Calculated properties

When SiC (#187) (+1.2% biaxial strain in the (0001) plane) is calculated with rev-vdW-DF2, the calculated band gap is 1.47 eV. When unstrained SiC (4H, P63mc) is measured, the band gap is 3.2 eV (298 K).
When B₄N₃As (#187) is calculated with r²SCAN+D3(BJ), the formation energy is 0.18 eV/atom.
We ran DFT-r2SCAN on Cu₅Ca (#191) and found that its volume is 14.8 Å³/atom.
We ran PET-OMat-S (machine-learned potential) on MoNbTaSi₆ (#3) and found that its lowest optical phonon at the zone centre (negative if imaginary) is 140.7 cm⁻¹.